| formula | space group | theory | remark | E_mix (ref. Ni₃Al and Co₃Al, both Pm3̄m) [meV per atom] |
|---|---|---|---|---|
| Co₂NiAl | P4/mmm, #123 | r2SCAN+rVV10 | doubtful: the cell and its end members may not have kept one structure | 3.425 |
| Co5NiAl2 | I4/mmm | PET-OMat-S (machine-learned potential) | doubtful: the cell and its end members may not have kept one structure | 5.962 |
| CoNi₅Al₂ | I4/mmm, #139 | PBEsol+SOC | doubtful: it includes the strain energy of another functional's geometry | 13.95 |